Simulation summary

When solute Sn atoms in palladium silicide (space group No. 189) (chemical-potential range limited by precipitation of the pure elements or by vacancies forming spontaneously, without other compounds as competing phases) is calculated with PBEsol on r²SCAN geometries (remark: the same calculation in r2SCAN missed its lab check; this route is in doubt), the equilibrium activation energy Q for diffusion via Pd vacancies in the Pd-rich limit, measured from its lowest-energy site is 6.04 eV and the activation energy for Pd-vacancy-mediated diffusion at equilibrium under Si-rich conditions, referenced to the most stable site is 1.70 eV.